With WC, we obtain for InAlO3 (R3m) (remark: doubtful) a m$_{h}$* (harmonic average over directions) of 1.485 m0.

With HSE06, we obtain for orthorhombic gold arsenide (AuAs) (No. 74) (remark: doubtful: it includes the strain energy of another functional's geometry) a formation energy from the elements of 0.09 eV/atom.

With r²SCAN, we obtain for tetragonal La$_{2}$Pd$_{2}$PBiO$_{2}$ (No. 99) (at a pressure of 2.5 GPa) an electronic density of states near the Fermi level (within about 0.2 eV) of 0.447 states/eV per atom.

Calculations on CsRbK2Cd4As4 (C2/m) with PBEsol (remark: without LO-TO splitting) yield a highest phonon wavenumber at q = 0 (without LO–TO splitting) of 204 cm⁻¹.

With HSE06, we obtain for tetragonal yttrium gold silicide (Y$_{3}$Au$_{2}$Si) (No. 123) an electronic density of states near the Fermi level (within about 0.2 eV) of 0.486 states/eV per atom.

With HSE06, we obtain for tetragonal intermetallic NbAuAl$_{2}$ (No. 123) a bulk modulus of 148 GPa.

Calculations on rhombohedral calcium cadmium zinc telluride (CaCd$_{2}$ZnTe$_{4}$) (No. 160) with r²SCAN yield a m$_{h}$* (harmonic average over directions) of 0.413 m0.

With GFN1-xTB (tight binding), we obtain for Mo3S3Se2Te (P3m1) (+1.6% uniaxial strain along [1-100], other dimensions held) (remark: doubtful: it relaxed to a cell whose proportions differ from the given one's by over 8%; without LO-TO splitting) a highest phonon wavenumber at q = 0 (without LO–TO splitting) of 377 cm⁻¹.

Calculations on hexagonal intermetallic AuPd (No. 187) with r²SCAN yield a bulk modulus of 170 GPa.

With HSEsol, we obtain for tetragonal intermetallic HgPdAu$_{6}$ (No. 139) a cell volume per atom of 16.9 Å³/atom.

Calculations on rhombohedral Ga$_{4}$AlBN$_{6}$ (No. 146) (ε = +2% along [0001], all other strain components zero) with DD-r²SCANH yield a theoretical E$_{g}$^dir of 4.400 eV.

With SevenNet-0 (machine-learned potential), we obtain for monoclinic NaAlSe$_{2}$O$_{8}$ (No. 12) a cell volume per atom of 13.6 Å³/atom.

Calculations on rhombohedral intermetallic Hf$_{3}$TaTi$_{6}$Ir$_{2}$ (No. 160) with r²SCAN yield a cell volume per atom of 17.6 Å³/atom.

Calculations on CaMg2Pt2 (I4/mmm) (on the lattice of CaMg2Au2) with r²SCAN yield an electronic density of states near the Fermi level (within about 0.2 eV) of 0.352 states/eV per atom, an orientationally averaged unscreened plasma frequency of 5.201 eV, a bare in-plane plasma frequency ω$_{p}$,ab of 4.198 eV, an intraband plasma energy for polarisation parallel to the c axis of 6.774 eV, a ρ × λ (directional average) of 15.48 10⁻¹⁶ Ω m² and a ρλ figure of merit for basal-plane transport of 23.25 10⁻¹⁶ Ω m².

With r²SCAN, we obtain for orthorhombic intermetallic NbAu (No. 51) a lowest q = 0 optical phonon frequency ν$_{opt}$ (minus sign if imaginary) of 71.06 cm⁻¹.

With r²SCAN, we obtain for Sr2Ir2GaGe (P4mm) a phonon-limited in-plane resistivity ρ$_{ab}$ at 300 K of 43.08 uOhm cm, a c-axis electron-phonon resistivity at 300 K of 35.36 uOhm cm, an electron-phonon mass enhancement parameter λ of 0.306 and an electronic mean free path ℓ at 300 K of 5.901 nm.

With PET-OMAD-S+D3(BJ) (machine-learned potential), we obtain for monoclinic AgCuAl$_{2}$S$_{2}$Te$_{2}$ (No. 5) a cell volume per atom of 22.7 Å³/atom.

With HSE06, we obtain for tetragonal zinc gallium zirconium nitride (ZnGa$_{2}$ZrN$_{4}$) (No. 82) a theoretical E$_{g}$^dir of 4.023 eV.

Calculations on tetragonal Sr$_{3}$Y$_{2}$Ag$_{2}$O$_{5}$Se$_{2}$ (No. 139) with DD-RSH-CAM yield a theoretical E$_{g}$^dir of 2.806 eV.

With MN12-SX, we obtain for InGa2 (Fd-3m) a theoretical E$_{gap}$ of 0.00 eV.

With r²SCAN, we obtain for tetragonal intermetallic Ag$_{2}$Cu (No. 139) (remark: without LO-TO splitting) a highest phonon wavenumber at q = 0 (without LO–TO splitting) of 185 cm⁻¹.

With PBEsol, we obtain for rhombohedral InGa$_{2}$BSb$_{4}$ (No. 160) (remark: without LO-TO splitting) a highest phonon wavenumber at q = 0 (without LO–TO splitting) of 527 cm⁻¹.

Calculations on tetragonal gallium aluminum antimonide (GaAl$_{4}$Sb$_{5}$) (No. 119) with r²SCAN (remark: without LO-TO splitting) yield a highest phonon wavenumber at q = 0 (without LO–TO splitting) of 342 cm⁻¹.

Calculations on Ti2Sn3S10 (P-3m1) with MACE-MPA-0+D3(BJ) (machine-learned potential) yield a bulk modulus of 47 GPa.

With mBEEF, we obtain for monoclinic calcium sulfide (CaS$_{2}$) (No. 15) (remark: doubtful) a m$_{h}$* (harmonic average over directions) of 1.207 m0.

Calculations on InAlGaP2Sb (Cm) with OFR2 (remark: doubtful: it includes the strain energy of another functional's geometry) yield a formation energy from the elements of -0.27 eV/atom.

Calculations on CaPdAu (Imma) with PBEsol yield a bulk resistivity at room temperature of 10.6 uOhm cm.

With PET-OMat-S (machine-learned potential), we obtain for trigonal rhodium zinc antimonide (Rh$_{3}$Zn$_{2}$Sb) (No. 164) (+1% axial strain in the [11-20] direction) a cell volume per atom of 15.0 Å³/atom.

With HSE06, we obtain for rhombohedral PbZn$_{4}$S$_{2}$Se$_{3}$ (No. 160) (cell parameters taken from HgZn$_{4}$S$_{2}$Se$_{3}$) a theoretical E$_{g}$^dir of 2.059 eV.

With r²SCAN, we obtain for orthorhombic Hf$_{2}$TiCoV$_{4}$Ge$_{4}$ (No. 38) (at a pressure of 10 GPa) a cell volume per atom of 14.6 Å³/atom.

Calculations on monoclinic intermetallic Ti$_{4}$MoWAl$_{6}$ (No. 12) with r²SCAN+D3(BJ)-ATM yield a cell volume per atom of 15.4 Å³/atom.

With rVV10, we obtain for triclinic N (No. 2) a cell volume per atom of 19.2 Å³/atom.